DFT results

Formula; Space group; System; Method; Result
SrAuSi; P-6m2, No. 187; tin atom occupying a silicon lattice site, 1 in every 8 substituted; r2SCAN meta-GGA; "a-axis lattice constant 4.338 angstrom; c 4.614 angstrom; mean distance between the dopant and its 3 nearest neighbours 2.709 angstrom; change in average atomic volume 1.964 %"
Y2ScGaC2O2; P2/m, No. 10; -; SevenNet-0 (machine-learned potential); "shear modulus (VRH average) 55.85 GPa; E_Hill 145.6 GPa; highest zone-center phonon frequency of the computed cell 603.0 cm⁻¹; alloy formation enthalpy from the R-3m parent compounds YScCO and YGaCO 24.2 meV/atom; Poisson's ratio (Hill) 0.303; polycrystalline P-wave velocity 6.403 km s⁻¹"
KY2MnO5; Immm, No. 71; -; r²SCAN+rVV10; calculated bandgap energy 0.00 eV
LaPdIn; P31m; neutral Pd-on-La antisite, 27-atom cell, from the pure elements; DFT (PBEsol); formation enthalpy 2.10 eV